Computed values

Crystal  System  Theory  Remark  Result
interstitial O in amorphous Ga-Zn oxide (Ga:Zn = 2:1)  charge -2, as an oxide ion, with O bonded to Ga at 1.81 Å, Zn at 1.95 Å, Ga at 2.06 Å  r2SCAN  a learned potential made the glass  highest harmonic frequency from a partial Hessian of the defect atoms only 618 cm^-1; QTAIM charge of that O atom -1.32 e
fluorine interstitial in a-InGaZnO4  q = -1, fluoride, d(F–Zn) = 2.16 Å, d(F–In) = 2.24 Å  r2SCAN  a learned potential made the glass  highest harmonic frequency from a partial Hessian of the defect atoms only 298 cm^-1; QTAIM charge of that F atom -0.82 e
Cl_i defect in amorphous In-Ga-Zn oxide, cation ratio In:Ga:Zn = 1:1:4  charge -1, as a chloride ion, with Cl bonded to Zn at 2.39 Å, Zn at 2.46 Å, Zn at 2.66 Å  r2SCAN  a learned potential made the glass  highest harmonic frequency from a partial Hessian of the defect atoms only 231 cm^-1; QTAIM charge of that Cl atom -0.67 e
O-site N dopant in amorphous InGaZnO (In/Ga/Zn = 2/2/1)  charge -1, as a nitride ion, with N bonded to Ga at 1.82 Å, In at 2.05 Å, In at 2.06 Å  r2SCAN  a learned potential made the glass  highest harmonic frequency from a partial Hessian of the defect atoms only 788 cm^-1; QTAIM charge of that N atom -1.51 e
O_i defect in amorphous In-Ga-Zn oxide, cation ratio In:Ga:Zn = 2:1:2  charge -2, as an oxide ion, with O bonded to Zn at 1.95 Å, Zn at 1.98 Å, Ga at 2.03 Å, In at 2.29 Å  r2SCAN  a learned potential made the glass  highest harmonic frequency from a partial Hessian of the defect atoms only 565 cm^-1; QTAIM charge of that O atom -1.29 e
F on O's site in amorphous In-Ga-Zn oxide (In:Ga:Zn = 2:3:1)  charge -1, as a fluoride ion, with two electrons trapped near it, with F bonded to Ga at 2.07 Å, In at 2.12 Å  r2SCAN  a learned potential made the glass; the ion has left its site, so it's more like an interstitial near a neutral vacancy  highest harmonic frequency from a partial Hessian of the defect atoms only 389 cm^-1; QTAIM charge of that F atom -0.80 e
N on O's site in amorphous Ga2O3  charge -1, as a nitride ion, with N bonded to Ga at 1.81 Å, Ga at 1.82 Å, Ga at 1.83 Å  r2SCAN  a learned potential made the glass  highest harmonic frequency from a partial Hessian of the defect atoms only 850 cm^-1; QTAIM charge of that N atom -1.61 e
O-site Cl dopant in amorphous InGaZnO (In/Ga/Zn = 2/1/1)  charge +1, as a chloride ion, with Cl bonded to In at 2.60 Å, In at 2.61 Å, In at 2.68 Å  r2SCAN  a learned potential made the glass  highest harmonic frequency from a partial Hessian of the defect atoms only 236 cm^-1; QTAIM charge of that Cl atom -0.66 e
fluorine interstitial in a-In2O3  q = -1, fluoride, d(F–In) = 2.12 Å, 2.14 Å  r2SCAN  a learned potential made the glass  highest harmonic frequency from a partial Hessian of the defect atoms only 437 cm^-1; QTAIM charge of that F atom -0.79 e
interstitial F in amorphous In-Zn oxide (In:Zn = 1:3)  charge -1, as a fluoride ion, with F bonded to Zn at 2.04 Å, Zn at 2.11 Å, In at 2.56 Å  r2SCAN  a learned potential made the glass  highest harmonic frequency from a partial Hessian of the defect atoms only 325 cm^-1; QTAIM charge of that F atom -0.81 e
O-site N dopant in amorphous InGaZnO (In/Ga/Zn = 3/1/1)  charge -1, as a nitride ion, with N bonded to Ga at 1.86 Å, Zn at 1.98 Å, In at 2.18 Å, In at 2.27 Å  r2SCAN  a learned potential made the glass  highest harmonic frequency from a partial Hessian of the defect atoms only 664 cm^-1; QTAIM charge of that N atom -1.55 e
Cl on O's site in amorphous In-Ga oxide (In:Ga = 3:1)  charge -1, as a chloride ion, with two electrons trapped near it, with Cl bonded to Ga at 2.31 Å, In at 2.51 Å  r2SCAN  a learned potential made the glass; in a larger cell the conduction band may take its electrons; the ion has left its site, so it's more like an interstitial near a neutral vacancy  highest harmonic frequency from a partial Hessian of the defect atoms only 298 cm^-1; QTAIM charge of that Cl atom -0.65 e